Computed values

cubic InP [F-43m], Sr at the In position (SrIn), defects of charge -1, ignoring scattering from mobile carriers
functional: PBEsol (partly with r2SCAN force constants) + T-matrix and Boltzmann transport
remark: the same calculation in r2SCAN missed its lab check on dopants that give free carriers; the defect's scattering is probably a little low
phonon thermal conductivity at 300 K and a defect density of 1 × 10¹⁷ cm⁻³: 50.5 W/m-K
phononic thermal conductivity at 300 K with 1 × 10¹⁸ defects per cubic centimeter: 46.5 W/m-K
lattice thermal conductivity at 300 K for a defect concentration of 1 × 10¹⁹ cm⁻³: 33.4 W/m-K
κL at 300 K with 1 × 10²⁰ defects/cm³: 17.0 W/m-K
κph (T = 300 K, n_def = 1 × 10²¹ cm⁻³): 7.22 W/m-K

wurtzite BeO [P63mc], La at the Be position (LaBe), direction-averaged, defect charge +1, carrier-phonon scattering not included
functional: r2SCAN + T-matrix and Boltzmann transport
remark: this method missed its lab check on dopants that give free carriers; the defect's scattering is probably a little low
phonon thermal conductivity at 300 K and a defect density of 1 × 10¹⁷ cm⁻³: 351 W/m-K
phononic thermal conductivity at 300 K with 1 × 10¹⁸ defects per cubic centimeter: 337 W/m-K
lattice thermal conductivity at 300 K for a defect concentration of 1 × 10¹⁹ cm⁻³: 270 W/m-K
κL at 300 K with 1 × 10²⁰ defects/cm³: 111 W/m-K
κph (T = 300 K, n_def = 1 × 10²¹ cm⁻³): 22.5 W/m-K